Calculated properties

## Ir (Fm-3m), Ar trapped at a vacancy, Ar next to 12 Ir
PBEsol on rescaled r2SCAN geometries results
remark: not checked against measurements; the small cell strains the interstitial, raising its energy
binding energy of interstitial Ar to the vacancy (positive if they attract, without zero-point energy): 9.10 eV
binding energy of interstitial Ar to the vacancy (positive if they attract, with zero-point energy from r2SCAN): 9.14 eV

## hafnium(III) nitride (Fm3̄m), Ar bound to the Hf vacancy, Ar coordinated by 6 N and 12 Hf
DFT (r2SCAN) results
remark: not checked against measurements; the small cell strains the interstitial, raising its energy
binding energy of interstitial Ar to the vacancy (positive if they attract, without zero-point energy): 7.99 eV
binding energy of interstitial Ar to the vacancy (positive if they attract, with zero-point energy): 8.00 eV

## palladium (Fm3̄m), Ar at a vacancy trap site, Ar coordinated by 12 Pd
RPBE on rescaled r2SCAN geometries results
remark: not checked against measurements; run without spin, though r2SCAN would give the crystal moments; the small cell strains the interstitial, raising its energy
binding energy of interstitial Ar to the vacancy (positive if they attract, without zero-point energy): 4.45 eV
binding energy of interstitial Ar to the vacancy (positive if they attract, with zero-point energy from r2SCAN): 4.45 eV